- N1 V2 Zr1 (P4/nmm): PBEsol density 6.749 g/cm³, mean distance to the nearest neighbour 2.187 Å, lattice constant a 3.176 Å, lattice constant c 10.10 Å, mean distance from the V site to its first shell of neighbours 2.550 Å